Computed values

Within r2SCAN+rVV10 with HSE06 band edges, In on the Bi site (In_{Bi}) in BiInS3 (Pnma) (at the defect's most favorable μ limit) (remark: further charges may be stable) is found to have a formation energy with Fermi level at valence band top (charge +2) of 0.45 eV, a formation energy with Fermi level at valence band top (charge +1) of 0.64 eV, a formation energy with Fermi level at valence band top (charge 0) of 0.64 eV, a formation energy with Fermi level at valence band top (charge -1) of 2.67 eV and a formation energy with Fermi level at valence band top (charge -2) of 4.78 eV.